First-principles data

A (112̄0) slab of Cd₄ZnS₄Te (space group No. 160) (slab thickness = 6.2 Å) was studied in r2SCAN+D3(BJ), where its EA equals 3.8 eV.
A (1 0 0) slab of Ag₃Al (space group No. 12) (slab thickness = 6.0 Å) was studied in DFT-PBEsol, where its E_vac − EF equals 4.5 eV.